HfZrO4 (space group Cmmm), palladium on the hafnium site (PdHf)
functional: r2SCAN
remark: the spin is unsure
Pd local moment for q = -2 (PAW sphere): 1.39 Bohr magnetons
Pd local moment for q = -3 (PAW sphere): 0.79 Bohr magnetons

Dy2O3 (space group Ia-3), palladium interstitial (Pd_i)
functional: r2SCAN
remark: the spin is unsure; a lower state may be missing; 4f moments left out
Pd local moment for q = +1 (PAW sphere): 0.65 Bohr magnetons